First-principles data

formula, symmetry, case, functional, result
GaAlSbAs, R3m, (11-20) surface, r2SCAN+rVV10, E_vac − E_VBM 5.0 eV
ScHfW3C5, Pmm2, -, DFT-r2SCAN, D_calc 12.65 g/cc; decomposition energy ΔEd (compound minus competing phases) 14 meV per atom; E_coh 7.70 eV atom⁻¹; total density of states (TDOS) at EF 0.33 per eV per atom
triclinic K15In7Ir8O30, P-1, -, DFT-r2SCAN, V/N 14 A^3/atom
triclinic CsHf4Ta2N9, P-1, -, DFT-r2SCAN, ΔEf -1.5 eV atom⁻¹
orthorhombic K2SnO3, Pnma, -, r2SCAN+rVV10, shear modulus 25 GPa; modulus of elasticity in tension 66 GPa
rhombohedral CsDySeS, R3m, -, r2SCAN+rVV10, bulk modulus B 45 GPa
triclinic Lu8O11, P-1, -, DFT-r2SCAN, net magnetization 0.0 μB/atom
Y2BiScO6, R-3, -, DFT-r2SCAN, static dielectric constant ε0 33
monoclinic NbOI3(20-1) surface, C2, -, r2SCAN+rVV10, E_vac − E_VBM 5.9 eV
triclinic LiMg15Al2Te18, P-1, -, DFT-r2SCAN, V/N 34 A^3/atom
trigonal In2(CN2)3, P312, -, DFT-r2SCAN, ΔEf 0.0 eV atom⁻¹
orthorhombic K2NaCuGeSi3, Pmn21, -, DFT-HSE06, theoretical band-gap energy 0.9 eV
tetragonal RbBaZrNbO6, P42/mmc, -, DFT-HSE06, theoretical band-gap energy 3.7 eV
tetragonal ZrTiGe, P4/nmm, -, DFT-r2SCAN, V/N 18 A^3/atom
orthorhombic Li2Ca4SiTe3, Pmmn, -, DFT-r2SCAN, shear modulus 27 GPa; modulus of elasticity in tension 65 GPa
monoclinic CsSi3BP4(001) surface, P21/m, -, r2SCAN+rVV10, semilocal electron affinity χ = E_vac − EC 3.10 eV; ionization potential (semilocal DFT) 3.26 eV